crystal	symmetry	case	theory	result
K₂GeH₃	P3m1	(011̄2) facet	r²SCAN	surface energy 0.12 J/m²
InSbS₃	Pnma	-	r2SCAN+rVV10	volume 23.7 Å³ per atom